Computed values

OFR2 predicts that cubic ZrGe (F-43m, cubic) has a volume per atom of 27.9 Å3/atom.
mBEEF predicts that Cr2Co (Fd-3m) (-1.5% biaxial strain in the (111) plane, other dimensions held) (remark: doubtful: the average over energy may be far from the value at the Fermi level itself, and can even change the other way) has a density of electronic states g(E) within roughly 0.2 eV on either side of the Fermi level of 0.835 states/eV per atom.
r²SCAN gives Sn4SiGe5 (R3m) (at 2 GPa) a volume strain ε_V of -3.233 %.
vdW-DF3-opt2 gives tetragonal Mg2LaZn4 (I4/mmm, tetragonal) a density of electronic states g(E) within roughly 0.2 eV on either side of the Fermi level of 0.446 states/eV per atom.
When In (distorted ccp, I4/mmm) is measured, the density is 7.31 g/cm³. PBEsol predicts that orthorhombic In (Cmcm, orthorhombic) has a crystallographic density D_x of 7.399 g cm⁻³, a mean nearest-neighbour distance of 3.251 angstrom and a d_min(In–any atom) of 3.251 angstrom.
r²SCAN gives tetragonal ZrPt2 (I4/mmm, tetragonal) a ΔE_f of -1.09 eV per atom.
Experiment gives IrO2 (rutile, P42/mnm) a highest zone-centre phonon of 752 cm⁻¹ (A1g, highest of Raman-active modes only, Raman scattering). PBEsol predicts that cubic IrO2 (Pa-3, cubic) (remark: without LO-TO splitting) has an ω_max(Γ) of 701 cm⁻¹.
optPBE-vdW gives trigonal TiSn3S3Se5 (P3m1, trigonal) (ε = +1.6% along [1-100], all other strain components zero) a strain energy E_s of 1.667 meV per atom and a tension-positive uniaxial stress of 1.475 GPa.